{"formula": "amorphous InGaZnO4 generated with a cooling rate of 270 K/ps", "case": "In atom (bonded to 6 O at 2.07 to 2.45 Å), quenched structure 1, no defects", "xc": "HSE06 on r2SCAN geometries", "remark": "such values missed their lab check, which had only other elements; a learned potential made the glass; the sign means little, as η is near 1", "indium-115 quadrupolar coupling C_Q [MHz]": -200}